DFT results

Formula  Case  Functional  Remark  0 K thermochemical threshold energy [eV]
gas-phase dissociative electron attachment e⁻ + CoCp(CO)(NH3) → CoCp(NH3)⁻ (as loosely held pieces) + CO  -  B2GP-PLYP-D3(BJ)//ωB97X-D3(BJ)  not checked against measurements; a ground state's spin is unsure; spin-contaminated; a structure keeps a stray imaginary mode  1.06
gas-phase reaction e + PO$_{2}$ → PO + O⁺ + 2e  -  ωB97M-V//ωB97X-D3(BJ)  not checked against measurements  18.90
the gas-phase dissociative ionization e⁻ + MoCl2(OEt) → MoCl(OEt) + Cl⁺ + 2 e⁻  -  CCSD(T)//ωB97X-D3(BJ)  not checked against measurements  17.11
gas-phase dissociative ionization e⁻ + Al(C5Me5)Me → AlMe⁺ + C5Me5 + 2 e⁻  -  ωB97M-V//ωB97X-D3(BJ)  not checked against measurements  9.52
gas-phase ion-pair formation e⁻ + Mo(MeCp)(CO) → Mo(MeCp)⁻ + CO⁺ + e⁻  -  PBE0-D3(BJ)//ωB97X-D3(BJ)  not checked against measurements; a ground state's spin is unsure  15.46
electron-impact ion-pair formation from gas-phase SnBrI giving SnI⁺ and Br⁻  -  PBE0-D3(BJ)//ωB97X-D3(BJ)  not checked against measurements  7.06
reaction Hf(OH)$_{3}$(g) + e⁻ → Hf(OH)$_{2}$⁺(g) + OH(g) + 2e⁻  -  B2GP-PLYP-D3(BJ)//ωB97X-D3(BJ)  not checked against measurements  12.00
gas-phase dissociative ionization e⁻ + InMe(PH3) → In(PH3) + CH3⁺ + 2 e⁻  -  B2GP-PLYP-D3(BJ)//ωB97X-D3(BJ)  not checked against measurements  11.99
the gas-phase dissociative electron attachment e⁻ + PO2I → PO2⁻ + I  -  B2GP-PLYP-D3(BJ)//ωB97X-D3(BJ)  not checked against measurements  -1.16
the gas-phase dissociative ionization e⁻ + MnBr(CO)4 → Mn(CO)4 + Br⁺ + 2 e⁻  -  ωB97M-V//ωB97X-D3(BJ)  not checked against measurements; a ground state's spin is unsure  15.16
gas-phase dissociative electron attachment e⁻ + MgH(OEt) → Mg(OEt) + H⁻  -  B2GP-PLYP-D3(BJ)//ωB97X-D3(BJ)  not checked against measurements  2.35
gas-phase dissociative electron attachment e⁻ + SiMe3(acac) → SiMe2(acac)⁻ (rearranged) + CH3  acac: acetylacetonato  r2SCAN-D4//ωB97X-D3(BJ)  not checked against measurements  1.68
gas-phase ion-pair formation e⁻ + CoCp(CO)(PH3) → CoCp(PH3)⁻ + CO⁺ + e⁻  -  r2SCAN-D4//ωB97X-D3(BJ)  not checked against measurements; the double hybrid and the other functionals disagree  15.46
the gas-phase dissociative ionization e⁻ + V(NH2)2 → V(NH2)⁺ + NH2 + 2 e⁻  -  ωB97M-V//ωB97X-D3(BJ)  not checked against measurements  10.21
gas-phase dissociative electron attachment e⁻ + SiBr(OMe) → SiBr + OCH3⁻  -  B2GP-PLYP-D3(BJ)//ωB97X-D3(BJ)  not checked against measurements  3.25
the gas-phase dissociative electron attachment e⁻ + SnCl2(OH)2 → SnCl(OH)2⁻ + Cl  -  CCSD(T)//ωB97X-D3(BJ)  not checked against measurements  0.21
electron-impact polar dissociation of Al(O$_{2}$CH) gas to O$_{2}$CH⁻ + Al⁺  -  ωB97M-V//ωB97X-D3(BJ)  not checked against measurements  7.68
gas-phase dissociative ionization e⁻ + TiF4(OMe2) → TiF4 + Me2O⁺ + 2 e⁻  -  r2SCAN-D4//ωB97X-D3(BJ)  not checked against measurements  10.11
GeH$_{3}$⁺ + HfCl$_{3}$ + 2e⁻ fragmentation channel of gas-phase Hf(GeH$_{3}$)Cl$_{3}$ under electron impact  -  r2SCAN-D4//ωB97X-D3(BJ)  not checked against measurements  10.70
NH$_{2}$⁺ + RhCl + 2e⁻ fragmentation channel of gas-phase RhCl(NH$_{2}$) under electron impact  -  CCSD(T)//ωB97X-D3(BJ)  not checked against measurements; a ground state's spin is unsure  13.69
gas-phase ion-pair formation e⁻ + ZnMe2(NMe3) → ZnMe(NMe3)⁺ + CH3⁻ + e⁻  -  PBE0-D3(BJ)//ωB97X-D3(BJ)  not checked against measurements  7.83
gas-phase dissociative ionization e⁻ + AlMe(OSiH3) → Al(OSiH3)⁺ + CH3 + 2 e⁻  -  r2SCAN-D4//ωB97X-D3(BJ)  not checked against measurements  10.18
dissociative electron capture by gaseous RuH$_{4}$ to give RuH$_{3}$⁻ and atomic hydrogen  -  r2SCAN-D4//ωB97X-D3(BJ)  not checked against measurements; a ground state's spin is unsure  1.88
gas-phase electron-impact dissociative ionization e + PHCl$_{2}$ → PHCl⁺ + Cl + 2e  -  CCSD(T)//ωB97X-D3(BJ)  not checked against measurements  12.32
gas-phase dissociative electron attachment e⁻ + SiH3CH2SiH2Me → CH3SiH2CH2SiH2 + H⁻  parent molecule: 1,3-disilabutane  B2GP-PLYP-D3(BJ)//ωB97X-D3(BJ)  not checked against measurements  3.29
gas-phase dissociative electron attachment e⁻ + GeCl2(NCMe) → GeCl2⁻ + MeCN  NCMe: acetonitrile  B2GP-PLYP-D3(BJ)//ωB97X-D3(BJ)  not checked against measurements  -0.92
electron-impact fragmentation of AlH$_{2}$(AsH$_{3}$) gas into the anion AlH$_{2}$⁻ and the cation AsH$_{3}$⁺  -  PBE0-D3(BJ)//ωB97X-D3(BJ)  not checked against measurements  9.23
gas-phase dissociative ionization e⁻ + InEtCl2 → InCl2 + C2H5⁺ + 2 e⁻  -  B2GP-PLYP-D3(BJ)//ωB97X-D3(BJ)  not checked against measurements  10.54
AlH + Cl⁻ channel of DEA to gaseous AlHCl  -  PBE0-D3(BJ)//ωB97X-D3(BJ)  not checked against measurements  0.25
gas-phase reaction e + PtBr$_{4}$ → PtBr$_{3}$ + Br⁺ + 2e  -  ωB97M-V//ωB97X-D3(BJ)  not checked against measurements; a ground state's spin is unsure  12.93
gas-phase dissociative electron attachment e⁻ + In(CH2SiMe3)Cl2 → InCl2⁻ + CH2SiMe3  -  B2GP-PLYP-D3(BJ)//ωB97X-D3(BJ)  not checked against measurements  -0.56
gas-phase dissociative ionization e⁻ + GaH(OMe)2 → Ga(OMe)2⁺ + H + 2 e⁻  -  B2GP-PLYP-D3(BJ)//ωB97X-D3(BJ)  not checked against measurements  10.64